Calculated properties

isolated Ag adatom on H-terminated Ge(100)-(2×1) (one H per dimer atom)
functional: r2SCAN+rVV10
adatom–Ge bond length (shortest) at the lowest-barrier diffusion transition state: 2.72 Å
h$_{TS}$ of the easiest hop (zero at the clean surface's outermost atom): -0.91 Å
Bader partial charge at the lowest-barrier hop's transition state: 0.04 e
Hirshfeld spin moment (absolute value) of the diffusing adatom at the top of the lowest hopping barrier: 0.40 μ_B